Simulation summary

1. Sn₆MgBa₂ (101̄0) surface (P3̄m1), film thickness 6.0 Å: hybrid DFT (HSE06) E_vac − EF 3.18 eV
2. IrKSe₂ (R3̄m): TASK conduction-band effective mass 0.45 m0
3. ordered AlP₀.₅As₀.₂₅Sb₀.₂₅ (112̄0) surface (P3m1), film thickness 4.0 Å: DFT (r2SCAN) surface energy 0.60 J/m2
4. CdBa₂S₃ (Pnma), phosphorus atom occupying a sulfur lattice site (P_S) (site 1 of 3), 1 out of 24: hybrid DFT (HSE06) computed largest spacing between adjacent energy levels near the Fermi level 1.455 eV, computed highest occupied to lowest unoccupied eigenvalue gap 1.432 eV, net spin magnetization integrated over the cell 1 μB, maximum site-projected spin moment 0.525 μB
5. CoMn₂Sb (F4̄3m): DFT (r2SCAN) (remark: doubtful: the cell may not be fully relaxed) electronic density of states near the Fermi level (within about 0.4 eV) 1.030 states/eV per atom, spin polarization around the Fermi energy -60.22 %, maximum site-projected spin moment 3.464 μB
6. NbAlSr₂O₆ (Fm3̄m), molybdenum atom occupying an aluminum lattice site (Mo_Al), 1 out of 4: DFT (r2SCAN) a-axis length 7.857 Å, mean distance between the dopant and its 6 nearest neighbours 2.013 Å, volumetric strain based on volume per atom 2.704 %
7. BiSnAuPd (112̄0) surface (P3m1), film thickness 4.3 Å: PET-MAD-S 1.6 (machine-learned potential) surface energy 0.58 J/m2
8. ordered Cs₁.₅K₀.₅S (P4̄m2), neutral potassium vacancy defect (Vac_K), 24-atom supercell, referenced to the pure elements: PET-OMat-S (machine-learned potential) E_f 1.66 eV